Simulation summary

Mo substituting for Si at the (101) twin boundary in MnP-type NiSi, 0.99 solute atoms per nm² by DFT (r2SCAN) (remark: not checked against measurements; a lower structure may exist) -> segregation energy from the same sort of site in bulk NiSi (negative if bound) (most stable site) -1.24 eV